We ran SG4 on Pt4Mg5Ga (space group C2/m) (remark: doubtful: it includes the strain energy of another functional's geometry) and found that its energy of mixing from Pt2Mg3 and Pt2Ga3 in the P-3m1 structure is -16.22 meV/atom.